Computed values

formula  symmetry  case  experimental value  theory  remark  result
Pd3Co5  #139  Zn_{Co} defect (next to 8 Co and 4 Pd), 1/20 substitution  -  HLE17  -  density of states within about 0.4 eV of the Fermi level 0.851 states/eV per atom; spin polarisation near the Fermi level -74.45 %; net spin moment of the cell 37.3 μB; largest spin moment on one atom 1.896 μB
NbF4  #139  two-dimensional crystal, 3-layer  -  r2SCAN+rVV10  doubtful: the average over energy may be far from the value at the Fermi level itself, and can even change the other way  density of states within about 0.2 eV of the Fermi level 0.387 states/eV per atom
PbAt2  #186  -  -  rVV10  without LO-TO splitting  highest zone-center phonon 106 cm-1
TiZrHfS6  #8  two-dimensional crystal, 2-layer  -  rVV10  -  cleavage energy 0.40 J/m2
Mo3Mg2O8  #186  Lu_{Mg} defect (4-fold site), 1/4 substitution  -  r²SCAN  doubtful: this method may have relaxed the cell to another structure than the given one  lattice constant a 5.889 Å; lattice constant c 9.989 Å; mean distance from the doped site to its 4 nearest neighbours 2.089 Å; change in volume per atom 1.269 %
SnBe2SiSb2As2  #1  -  -  r2SCAN+SOC  doubtful: it includes the strain energy of another functional's geometry  formation energy -0.10 eV/atom
Pt7Rh2  #162  -  -  r²SCAN  -  lattice constant a 4.788 Å; lattice constant c 6.776 Å; density 19.39 g/cm³; mean distance to the nearest neighbour 2.745 Å; shortest distance between two atoms 2.745 Å
SnZn2Mg3  #123  Mg_{Sn}⁰ defect, 54 atoms per supercell, pure elements as reference  -  vdW-DF3-opt1  doubtful: it includes the strain energy of another functional's geometry  formation energy 0.24 eV
Mo3BaSe3  #176  -  a = 9.07, c = 4.31 Å  r²SCAN  -  lattice constant a 9.035 Å; lattice constant c 4.505 Å; density 6.904 g/cm³; mean distance to the nearest neighbour 2.760 Å; mean distance from Mo to its 10 nearest neighbours 2.700 Å
Sn2InPd2Au  -  thin film exposing the (10-10) face, thickness ≈ 12 Å, indices referred to the ordered cell, Bi substituted for the outermost Sn  -  PBEsol  -  calculated band gap 0.00 eV
CdBa2B2O6  -  thin film exposing the (100) face, ca. 8 Å thick, outermost barium exchanged for calcium  -  PBEsol+SOC  -  calculated band gap 2.50 eV
CdIn2O4  I41/amd  Ge substituting for Cd, 1 in 4  -  DD-r2SCANH  -  calculated gap between filled and empty levels 1.709 eV